{"compound": "Cs2CaIBr3", "space_group": "#71", "method": "r2SCAN with spin–orbit coupling", "spin splitting ΔEVB [meV]": 0.00, "valence-band spin-splitting strength αv [eV Å]": 0.00, "conduction band spin-splitting energy [meV]": 0.00, "k-linear conduction-band spin-splitting coefficient [eV Å]": 0.00}
{"compound": "ZrS2Br2", "space_group": "P-1", "method": "r2SCAN with spin–orbit coupling", "spin splitting ΔEVB [meV]": 0.00, "valence-band spin-splitting strength αv [eV Å]": 0.00, "conduction band spin-splitting energy [meV]": 0.00, "k-linear conduction-band spin-splitting coefficient [eV Å]": 0.00}
{"compound": "LiRhTiO4", "space_group": "Imma", "method": "r2SCAN with spin–orbit coupling", "spin splitting ΔEVB [meV]": 0.00, "valence-band spin-splitting strength αv [eV Å]": 0.00, "conduction band spin-splitting energy [meV]": 0.00, "k-linear conduction-band spin-splitting coefficient [eV Å]": 0.00}
{"compound": "Rb2SnO3", "space_group": "#63", "method": "r2SCAN with spin–orbit coupling", "spin splitting ΔEVB [meV]": 0.00, "valence-band spin-splitting strength αv [eV Å]": 0.00, "conduction band spin-splitting energy [meV]": 0.00, "k-linear conduction-band spin-splitting coefficient [eV Å]": 0.00}
{"compound": "C13H9BCl3N", "space_group": "P-1", "method": "r2SCAN with spin–orbit coupling", "spin splitting ΔEVB [meV]": 0.00, "valence-band spin-splitting strength αv [eV Å]": 0.00, "conduction band spin-splitting energy [meV]": 0.00, "k-linear conduction-band spin-splitting coefficient [eV Å]": 0.00}
{"compound": "Ba2HgO2Br2", "space_group": "C2/m", "method": "r2SCAN with spin–orbit coupling", "spin splitting ΔEVB [meV]": 0.00, "valence-band spin-splitting strength αv [eV Å]": 0.00, "conduction band spin-splitting energy [meV]": 0.00, "k-linear conduction-band spin-splitting coefficient [eV Å]": 0.00}